Compound & Case & Theory & Remark & Result \\
\hline
Si substituting for Rh at the Σ3 (112)[1-10] symmetric tilt grain boundary in CsCl-type RhAl & most stable site, one solute atom per 0.87 nm² & DFT (r2SCAN) & - & closest Si-Rh separation at the solute atom 2.40 Å; closest Si-Al separation at the solute atom 2.65 Å; Bader charge on the Si solute atom -0.80 e; Voronoi cell volume of the Si solute 14.1 Å^3 \\
Si at the coincidence interface of Rh(111) with Al-terminated α-Al2O3(0001) & most stable site, one solute atom per 0.75 nm², matched at 3:1 surface cells, rotated by 30°, Al2O3 strained by -2.2% and -2.2% & DFT (r2SCAN) & an idealized interface, with no sites tried inside the Al2O3; the host has moments that may be an artifact & closest Si-Rh separation at the solute atom 2.58 Å; Bader charge on the Si solute atom 0.75 e; Voronoi cell volume of the Si solute 13.1 Å^3 \\